{"compound": "Cu_Mo in free-standing monolayer 2H-MoS2", "method": "r2SCAN+rVV10", "stable defect charge q (EF = midgap) [e]": 0.00}
{"compound": "Pb on Se's site in free-standing monolayer 2H-WSe2", "method": "HSE06", "stable defect charge q (EF = midgap) [e]": 0.00, "maximum stable defect charge q_max [e]": 1, "minimum stable charge state [e]": -1}
{"compound": "Al_S in free-standing monolayer 2H-WS2", "method": "r2SCAN+rVV10", "stable defect charge q (EF = midgap) [e]": 0.00}
{"compound": "N2 on Se's site in free-standing monolayer 2H-MoSe2", "method": "dielectric-dependent range-separated hybrid r2SCAN", "stable defect charge q (EF = midgap) [e]": 0.00, "maximum stable defect charge q_max [e]": 1, "minimum stable charge state [e]": -1}
{"compound": "S_Te in free-standing monolayer 2H-MoTe2", "method": "rev-vdW-DF2", "stable defect charge q (EF = midgap) [e]": 0.00}
{"compound": "an adatom of Ti on free-standing monolayer h-BN", "method": "rev-vdW-DF2", "stable defect charge q (EF = midgap) [e]": 0.00}
{"compound": "single In adatom on a freestanding 1T-PtSe2 monolayer", "method": "HSE06", "stable defect charge q (EF = midgap) [e]": 1, "maximum stable defect charge q_max [e]": 1, "minimum stable charge state [e]": 0.00}